Within r²SCAN, Ga3Au2Mg4 in P-1, #2 is found to have a states at the Fermi level per eV per atom of its element (Au 5d) of 0.064, a states at the Fermi level per eV per atom of its element (Ga 4s) of 0.078 and a states at the Fermi level per eV per atom of its element (Ga 4p) of 0.43.
Within r²SCAN, CoHf in Immm, #71 is found to have a states at the Fermi level per eV per atom of its element (Hf 5d) of 0.50 and a states at the Fermi level per eV per atom of its element (Co 3d) of 0.32.
GaPdHo in Pnma, #62 was studied in r²SCAN, where its states at the Fermi level per eV per atom of its element (Ho 5d) equals 0.60, its states at the Fermi level per eV per atom of its element (Pd 4d) equals 0.19, its states at the Fermi level per eV per atom of its element (Ga 4s) equals 0.042 and its states at the Fermi level per eV per atom of its element (Ga 4p) equals 0.63.
Within r2SCAN+rVV10, AuGe4Te5 in I4/mmm, #139 is found to have a states at the Fermi level per eV per atom of its element (Au 5d) of 0.20, a states at the Fermi level per eV per atom of its element (Ge 4s) of 0.066, a states at the Fermi level per eV per atom of its element (Ge 4p) of 0.092, a states at the Fermi level per eV per atom of its element (Te 5s) of 0.011 and a states at the Fermi level per eV per atom of its element (Te 5p) of 0.26.
Within r²SCAN, La2Pt3ZnP4 in P-4m2 is found to have a states at the Fermi level per eV per atom of its element (La 5d) of 0.24, a states at the Fermi level per eV per atom of its element (La 4f) of 0.077, a states at the Fermi level per eV per atom of its element (Pt 5d) of 0.12, a states at the Fermi level per eV per atom of its element (Zn 3d) of 0.010 and a states at the Fermi level per eV per atom of its element (P 3p) of 0.16.
Within r²SCAN, Au2Ag3Sc4 in P-3m1, #164 is found to have a states at the Fermi level per eV per atom of its element (Sc 3d) of 1.09, a states at the Fermi level per eV per atom of its element (Ag 4d) of 0.066 and a states at the Fermi level per eV per atom of its element (Au 5d) of 0.058.
Within r²SCAN, Mg3ZrAg2 in P4/mmm is found to have a states at the Fermi level per eV per atom of its element (Zr 4d) of 1.14 and a states at the Fermi level per eV per atom of its element (Ag 4d) of 0.027.
Within r²SCAN, Rh4CoFe in P4/mmm, #123 is found to have a states at the Fermi level per eV per atom of its element (Fe 3d) of 0.55, a states at the Fermi level per eV per atom of its element (Co 3d) of 0.87 and a states at the Fermi level per eV per atom of its element (Rh 4d) of 1.22.
Pd2Rh5Sc3P2 in I4/mmm, #139 was studied in r²SCAN, where its states at the Fermi level per eV per atom of its element (Sc 3d) equals 0.48, its states at the Fermi level per eV per atom of its element (Rh 4d) equals 0.51, its states at the Fermi level per eV per atom of its element (Pd 4d) equals 0.15 and its states at the Fermi level per eV per atom of its element (P 3p) equals 0.27.
Cu2Pt3Pd7 in P2/m, #10 was studied in r²SCAN, where its states at the Fermi level per eV per atom of its element (Pd 4d) equals 1.25, its states at the Fermi level per eV per atom of its element (Pt 5d) equals 1.46 and its states at the Fermi level per eV per atom of its element (Cu 3d) equals 0.30.
Within r²SCAN, Ba2Pt6SiB in R-3m is found to have a states at the Fermi level per eV per atom of its element (Ba 5d) of 0.22, a states at the Fermi level per eV per atom of its element (Pt 5d) of 0.26, a states at the Fermi level per eV per atom of its element (Si 3p) of 0.18 and a states at the Fermi level per eV per atom of its element (B 2p) of 0.38.
Within r²SCAN, Sr3N2 in R-3, #148 is found to have a states at the Fermi level per eV per atom of its element (Sr 4d) of 0.006 and a states at the Fermi level per eV per atom of its element (N 2p) of 0.059.